DFT results

- Pt3Sn4 (space group C2/m): HSE12s N(E) within ~0.2 eV of E_F 0.256 states/eV per atom
- BaIrCu (space group C2/m), (100) surface, 21.2 Å film: MS1 N(E) within ~0.2 eV of E_F 0.377 states/eV per atom
- WIrO4 (space group Cmmm): r²SCAN N(E) within ~0.2 eV of E_F 0.234 states/eV per atom
- Pt3Co (111) surface (space group Pm-3m, No. 221), 6.6 Å film: SCAN+rVV10 N(E) within ~0.2 eV of E_F 0.878 states/eV per atom, spin polarization around the Fermi energy -31.97 %, largest local spin magnetic moment μ_spin 2.292 μB
- CuPd3 (0001) surface (space group P6_3/mmc, No. 194), 11.1 Å film: GGA-PBEsol N(E) within ~0.2 eV of E_F 1.255 states/eV per atom
- Bi4SnSc5 (110) surface (space group I4/m, No. 87), 13.2 Å film: r2SCAN+SOC N(E) within ~0.2 eV of E_F 0.376 states/eV per atom
- Ag2Pd3Pt, (001)-oriented slab, about 8 Å thick (on the ordered crystal's own axes), with Cu for the outermost Ag: GGA-PBEsol N(E) within ~0.2 eV of E_F 1.245 states/eV per atom
- NiIr (001) surface (space group I4_1/amd, No. 141), 7.5 Å film: MS-B86bl N(E) within ~0.2 eV of E_F 1.502 states/eV per atom
- Rh3V (0001) surface (space group P6_3/mmc, No. 194), 10.7 Å film: HSE N(E) within ~0.2 eV of E_F 0.801 states/eV per atom
- FeYB (space group P4/nmm, No. 129): HSE N(E) within ~0.2 eV of E_F 0.472 states/eV per atom, spin polarization around the Fermi energy -8.59 %, largest local spin magnetic moment μ_spin 1.905 μB
- AlCuAgTi (110) surface (space group P4mm, No. 99), 6.0 Å film: TM N(E) within ~0.2 eV of E_F 0.901 states/eV per atom
- AlZn2Cu5, (100)-oriented slab, about 7 Å thick ({110} on the underlying tetragonal axes), with Ga for the outermost Al: r²SCAN (remark: doubtful) N(E) within ~0.2 eV of E_F 0.357 states/eV per atom
- Al3CuNi4 (space group P4/mmm, No. 123): HSE N(E) within ~0.2 eV of E_F 0.327 states/eV per atom
- SnAsTe3 (space group P2_1/m, No. 11): HSEsol N(E) within ~0.2 eV of E_F 0.371 states/eV per atom
- Ti8N3O2 (110) surface (space group C2/m, No. 12), 15.1 Å film: vdW-DF2 N(E) within ~0.2 eV of E_F 0.793 states/eV per atom
- CuAu5 (100) surface (space group Cmmm, No. 65), 9.8 Å film: r2SCAN+D3(BJ)-ATM (remark: doubtful) N(E) within ~0.2 eV of E_F 0.319 states/eV per atom
- GaMn3Hf2 (10-10) surface (space group P6_3/mmc, No. 194), 4.2 Å film: r²SCAN N(E) within ~0.2 eV of E_F 0.905 states/eV per atom, spin polarization around the Fermi energy -47.60 %, largest local spin magnetic moment μ_spin 4.075 μB
- RhMnSrGe2, (100)-oriented slab, about 8 Å thick, with Cu for the outermost Mn: r²SCAN N(E) within ~0.2 eV of E_F 0.414 states/eV per atom, spin polarization around the Fermi energy 10.57 %, largest local spin magnetic moment μ_spin 3.652 μB
- Ag2RhSr4, (110)-oriented slab, about 13 Å thick (on the ordered crystal's own axes), with Na for the outermost Sr: HSE N(E) within ~0.2 eV of E_F 0.517 states/eV per atom
- Pd2Te3 (space group P-3m1): r²SCAN N(E) within ~0.2 eV of E_F 0.538 states/eV per atom
- Ni3Fe2Mn (101) surface (space group P4/mmm, No. 123), 7.2 Å film: SCAN+rVV10 N(E) within ~0.2 eV of E_F 0.581 states/eV per atom, spin polarization around the Fermi energy -45.39 %, largest local spin magnetic moment μ_spin 3.775 μB
- TaHf2S4Se2 (space group C2/m, No. 12), 2D slab, 1 layer: vdW-DF-cx N(E) within ~0.2 eV of E_F 0.347 states/eV per atom
- Al3Ag (100) surface (space group P4/nmm, No. 129), 12.9 Å film: GGA-PBEsol (remark: doubtful) N(E) within ~0.2 eV of E_F 0.384 states/eV per atom
- AlTaY (100) surface (space group P4/nmm, No. 129), 10.1 Å film: optB86b-vdW N(E) within ~0.2 eV of E_F 1.078 states/eV per atom